DFT results

| crystal | space group | method | remark | formation energy referenced to the Immm phases of Pb2GeTe3 and Pb2GeSe3 [meV atom⁻¹] |
|---|---|---|---|---|
| GePb2SeTe2 | C2/c, No. 15 | DFT-HSE06 | doubtful: it includes the strain energy of another functional's geometry | 5.446 |